crystal; symmetry; functional; remark; formation energy [eV atom⁻¹]
SnAl2Pd9; #164; PET-OMAD-S (machine-learned potential); -; -0.61
PtGdLiGe2; #119; SevenNet-l3i5 (machine-learned potential); -; -0.82
WNbTa2O6; #146; TM; -; -1.99
Bi5Sn2Hf4Sb; #42; BEEF-vdW; -; -0.06
Ni2SrP2; #139; LDA; doubtful: it relaxed to a cell whose proportions differ from the given one's by over 8%; -0.90
Hf3NbC4; #47; GGA-PBEsol; -; -0.93
Ga3ZnBa; #119; vdW-DF2; -; -0.45
BaLi2SbP; #107; HSE; doubtful: it includes the strain energy of another functional's geometry; -0.89
GaCuNiSr; #160; rVV10; -; -0.31
Ni4SrBa; #71; r²SCAN; -; 0.11
HfLi3CuZn; R3m; LDA; doubtful: it includes the strain energy of another functional's geometry; 0.08
HgCu2SiSe4; #121; OFR2; doubtful: it includes the strain energy of another functional's geometry; -0.30
Co4ZrTaSi4; Cmmm; TM; -; -0.76
LuO2; C2/m; optB86b-vdW; doubtful: it includes the strain energy of another functional's geometry; -3.19
Al2BaSe4; #66; AM05; doubtful: it includes the strain energy of another functional's geometry; -1.28
Pd5ZnAs; #123; SCAN; doubtful: it includes the strain energy of another functional's geometry; -0.46